Computed values

At the HSE06 + SOC level, hole transport in TaLaSr2O6 (P21/c, #14) (remark: The holes are so heavy that they may hop rather than move in bands, which the calculation assumes) shows a S (300 K, doping 1e+18 cm⁻³) of 776 μV K⁻¹, a S (300 K, doping 1e+19 cm⁻³) of 577 μV K⁻¹, a S (300 K, doping 1e+20 cm⁻³) of 379 μV K⁻¹ and a S (300 K, doping 1e+21 cm⁻³) of 182 μV K⁻¹. According to r2SCAN+U, CrCu6O8 (Pm-3, #200) has a root-mean-square displacement of Cu along one axis at 298 K of 0.073 angstrom, a root-mean-square displacement of Cr along one axis at 298 K of 0.069 angstrom and a root-mean-square displacement of O along one axis at 298 K of 0.081 angstrom. According to r²SCAN, Tb4N2Se3 (C2/m, #12) has an E_f of -2.12 eV per atom. At the r²SCAN level, La4Ge3S12 (R3c, #161) shows a wavenumber of the most intense Raman band of 367 cm^-1, a percentage share of the strongest Raman line in the spectrum's area of 13, a Raman scattering efficiency S of the strongest mode of 630 ×10⁻⁹ per cm per sr, a total Raman efficiency S_tot of 4800 ×10⁻⁹ per cm per sr and an average electronic contribution to the dielectric constant of 6.42. At the r²SCAN level, Zr3HfO8 (I-42m, #121) shows a wavenumber ν̃ of the most intense IR line of 446 cm^-1, an intensity of the strongest infrared line of 7372 km/mol, a total integrated IR intensity of 14592 km/mol and a highest longitudinal-optic (LO) polar mode frequency of 740 cm^-1. According to r2SCAN and r2SCAN+rVV10, InMgCuTe3 (Cm, #8) has an ε_inf of 8.46, an ionic dielectric constant of 2.27, a refractive index of 2.91, a birefringence of 0.050, a reflectivity below the band gap of 0.238 and an α_e of 31.7 Å³ per formula unit. At the r2SCAN+U level, CoZnSi2O6 (C2/c, #15) (at 600 K) shows an a-axis lattice thermal conductivity of 2.5 W m⁻¹ K⁻¹, a κ_L along b of 2.5 W m⁻¹ K⁻¹ and a c-axis phonon thermal conductivity k_ph of 4.6 W m⁻¹ K⁻¹. At the r²SCAN level, Ba2SrB2O6 (C2/m, #12) shows an electron Fröhlich coupling constant of 3.47, a binding energy of the electron polaron of 169 meV, a polaron mass for electrons of 1.5 m0, a Fröhlich polaron coupling constant for holes of 7.44 and a mean polar LO phonon energy of 46 meV.